Simulation summary

Within r2SCAN+rVV10, C2H2CdClN3 (C2/c) is found to have an effective mass of electrons at an angle of 4° to the normal of the (100) plane of 0.52 mₑ, an effective electron mass at 4° to the c direction of 0.68 mₑ and an electron effective mass along the b axis of 0.72 mₑ. C9H15N9OZn (Cc) was studied in r2SCAN+rVV10 shifted to the HSE06 gap, where its 589 nm refractive index for polarization 28° off the c-axis equals 1.60, its refractive index for 589 nm light polarised at an angle of 60° to the a-axis equals 1.67 and its b-axis refractive index at 589 nm equals 1.69.